Simulation summary

HfNb2H4 (I4_1/a, #88); DFT (PBEsol); mass per unit volume 9.31 g cm⁻³; decomposition energy (negative if stable) 52 meV/atom; N(E_F) 0.43 per eV per atom
ThNiIn (P-62m, #189); r2SCAN+rVV10; E_form -0.53 eV atom⁻¹
Ni2MnGa (I4/mmm, #139), (213)-oriented surface; DFT (r2SCAN); E_surf 1.92 J m⁻²
Na2Ni3O5 (P-1, #2); r2SCAN+U; maximum magnetic moment on an individual atom 1.67 μB; spontaneous magnetization 0.00 T; ferromagnetic stabilization energy relative to the lowest competing magnetic order -42 meV per magnetic atom